First-principles data

Task: estimate the a search for surface states (r2SCAN) result for aragonite CaCO3 (remark: may differ on a face or cut of like energy).
Answer: calculated surface E_g with a semi-local functional 4.69 eV